Computed values

* CaAgSCl (R3m): r2SCAN+rVV10 (remark: doubtful) hole mass (harmonic mean over directions) 0.942 m_e
* Pb$_{2}$SnCa$_{3}$Se$_{6}$ (C2/m): r²SCAN hole mass (harmonic mean over directions) 0.093 m_e, energy of mixing from CaPbSe2 and CaSnSe2 in the P4/mmm structure 0.810 meV/atom
* Ca$_{2}$BaCs$_{2}$Se$_{4}$ (C2/m): AM05 (remark: doubtful) hole mass (harmonic mean over directions) 1.394 m_e
* AgInSiSe4 (I-4): mBEEF hole mass (harmonic mean over directions) 1.075 m_e